Calculated properties

formula; space group; theory; elastic Debye temperature [K]
AcAgOTe; P4/nmm; GGA-PBEsol; 221.4
TiZnAg2Te4; #82; GGA-PBEsol; 141.7
CuTi5; #65; GGA-PBEsol; 345.9
Zn3PbS2Se2; #35; GGA-PBEsol; 166.3
InKH2F4; #97; vdW-DF2; 252.4
LaGe2TaO8; #82; GGA-PBEsol; 443.1
MoNbTiGe; #99; HSE; 439.5
PbCs2Sb2; #72; GGA-PBEsol; 80.78